We ran r2SCAN on a (001)-oriented surface of Al3BC in Pnma and found that its surface energy σ is 1.74 J/m2. When Zr3TaN4 in R-3m is calculated with r2SCAN, the compression modulus is 283 GPa. When Ni3Ga3Bi in P-3m1 is calculated with r2SCAN, the enthalpy of formation is -0.29 eV atom⁻¹. We ran r2SCAN+rVV10 on CdF2·H2O in C2 and found that its average volume per atom is 10.4 Å³ per atom. We ran r2SCAN+rVV10 on a (110)-oriented surface of LaInSe in P4/nmm and found that its workfunction is 3.19 eV. We ran r2SCAN on Pd2AlO6 in P2/m and found that its largest atom-resolved magnetic moment is 0.18 μB, its magnetisation μ_0M is 0.12 T, its magnitude of the spin polarisation P at the Fermi energy is 62 % and its energy advantage of parallel spin alignment over the best alternative arrangement is 5 meV per magnetic atom. When BaGaSbO in P6_3mc is calculated with r2SCAN+rVV10, the enthalpy of formation is -1.68 eV atom⁻¹. We ran r2SCAN+rVV10 on NiRhBi4 in P2/m and found that its compression modulus is 89 GPa. We ran the study of adsorption in the RPA (on RPBE's orbitals and structures) on a (111)-oriented surface of YIr3B in Pm-3m and found that its RPA energy of atop CO relative to its most stable non-atop site is 0.02 eV. We ran r2SCAN on Ni2IrPd7 in P4/mmm and found that its compression modulus is 199 GPa. When CaHf3N4 in Cmmm (face: (0 2 1)) is calculated with r2SCAN, the surface energy γ of the (021) face with its energetically favored termination is 1.42 J/m2. We ran r2SCAN on a (001)-oriented surface of Ni34Zn12N11 in Amm2 (no spin) and found that its surface energy σ is 0.65 J/m2. We ran r2SCAN on Sc2Ta2Ni2Pt3 in I4/mmm and found that its compression modulus is 176 GPa. When Mg3W2O10 in P4_2/mnm is calculated with r2SCAN+U, the compression modulus is 154 GPa. We ran r2SCAN+rVV10 on SnGe2As3 in C2/m and found that its net magnetic moment μ is 0.00 μ_B/atom. We ran r2SCAN on delafossite AgScO2 in R-3m and found that its enthalpy of formation is -2.51 eV atom⁻¹.